orthorhombic MnTiGe (Ima2, orthorhombic)
functional: PBEsol
density of states within about 0.4 eV of the Fermi level: 0.756 states/eV per atom
spin polarisation near the Fermi level: -31.88 %
largest spin moment on one atom: 1.964 μB

tetragonal AlZr2Mg (P4/mmm, tetragonal), neutral aluminum-on-magnesium antisite defect (AlMg), 36 atoms per supercell
functional: HSE06
density of states within about 0.4 eV of the Fermi level: 0.598 states/eV per atom

Ni2AuInSb (P3m1), neutral Au vacancy, 45-atom cell
functional: LDA
density of states within about 0.4 eV of the Fermi level: 0.469 states/eV per atom

orthorhombic Al4AgNiCo2 (Cmmm, orthorhombic), neutral silver-on-aluminum antisite defect (AgAl), 32 atoms per supercell
functional: PBEsol
density of states within about 0.4 eV of the Fermi level: 0.471 states/eV per atom

Chevrel-phase SnMo6Se8, arsenic replacing tin (AsSn), 1 of 4 replaced
functional: r2SCAN
density of states within about 0.4 eV of the Fermi level: 0.423 states/eV per atom

orthorhombic GaNi9Sr2 (Cmmm, orthorhombic), aluminum replacing gallium (AlGa), 1 of 4 replaced
functional: PBEsol
density of states within about 0.4 eV of the Fermi level: 1.341 states/eV per atom
spin polarisation near the Fermi level: -20.01 %
net spin moment of the cell: 6.143 μB
largest spin moment on one atom: 0.333 μB

Y3Cu2Ga7 (C2/m), Zn substituting for Ga (7-fold site), 1 in 21
functional: PBEsol
density of states within about 0.4 eV of the Fermi level: 0.353 states/eV per atom

K3ZnF6 (I4/m), neutral F interstitial, 30-atom cell
functional: LDA
density of states within about 0.4 eV of the Fermi level: 0.658 states/eV per atom

PtAlO4 (I41md), F substituting for O (next to 2 Al and 1 Pt), 1 in 16
functional: PBEsol
density of states within about 0.4 eV of the Fermi level: 0.409 states/eV per atom

trigonal Rh2Te (P31m, trigonal)
functional: MGGAC
density of states within about 0.4 eV of the Fermi level: 0.573 states/eV per atom

β-Ti
functional: MN15-L
density of states within about 0.4 eV of the Fermi level: 2.105 states/eV per atom

L10 CuAu (P4/mmm, tetragonal), titanium replacing copper (TiCu), 1 of 16 replaced
functional: r2SCAN
density of states within about 0.4 eV of the Fermi level: 0.326 states/eV per atom

cubic PtFe3 (Pm-3n, cubic), palladium replacing platinum (PdPt), 1 of 8 replaced
functional: MS-PBEl
density of states within about 0.4 eV of the Fermi level: 0.545 states/eV per atom
spin polarisation near the Fermi level: -44.19 %
net spin moment of the cell: 71.3 μB
largest spin moment on one atom: 2.849 μB

tetragonal Hf4MgN5 (I4/m, tetragonal)
functional: revTPSS
density of states within about 0.4 eV of the Fermi level: 0.203 states/eV per atom

monoclinic Sb2SSeTe (P2_1/m, monoclinic)
functional: rev-vdW-DF2
density of states within about 0.4 eV of the Fermi level: 0.068 states/eV per atom

1T-VSe2, iodine replacing selenium (I_Se), 1 of 18 replaced
functional: rVV10
density of states within about 0.4 eV of the Fermi level: 0.690 states/eV per atom
spin polarisation near the Fermi level: 16.12 %
net spin moment of the cell: 3.478 μB
largest spin moment on one atom: 0.873 μB

monoclinic Au2Sr2Sb (C2/m, monoclinic), neutral antimony-on-gold antisite defect (SbAu), 30 atoms per supercell
functional: HSE06
density of states within about 0.4 eV of the Fermi level: 0.319 states/eV per atom

YScZn6 (P4/mmm)
functional: r²SCAN+SOC
density of states within about 0.4 eV of the Fermi level: 0.281 states/eV per atom

orthorhombic Co5Fe2Ge (Pbam, orthorhombic)
functional: r2SCAN
remark: doubtful: it relaxed to a cell whose proportions differ from the given one's by over 8%
density of states within about 0.4 eV of the Fermi level: 0.627 states/eV per atom
spin polarisation near the Fermi level: -46.89 %
largest spin moment on one atom: 3.037 μB

PtNi2Cu3Al6 (P4mm), Pd substituting for Ni (site 1 of 2), 1 in 8
functional: r²SCAN+rVV10
density of states within about 0.4 eV of the Fermi level: 0.243 states/eV per atom

monoclinic W3Si5C8 (Pm, monoclinic), neutral carbon monovacancy (VC) (site 8 of 8), 64 atoms per supercell
functional: optPBE-vdW
remark: doubtful: the result may owe much to the strain of another method's geometry
density of states within about 0.4 eV of the Fermi level: 0.354 states/eV per atom

TaFeAs (Pnma)
functional: HSE06
density of states within about 0.4 eV of the Fermi level: 0.232 states/eV per atom

orthorhombic MoW2NbS8 (Pmm2, orthorhombic), iron replacing tungsten (FeW) (site 2 of 2), 1 of 4 replaced
functional: rev-vdW-DF2
density of states within about 0.4 eV of the Fermi level: 0.402 states/eV per atom
spin polarisation near the Fermi level: 24.22 %
net spin moment of the cell: 1.555 μB
largest spin moment on one atom: 1.365 μB

tetragonal Ni2IrGe (P4/mmm, tetragonal), neutral interstitial hydrogen atom (H_i), 32 atoms per supercell
functional: HSE06
density of states within about 0.4 eV of the Fermi level: 0.428 states/eV per atom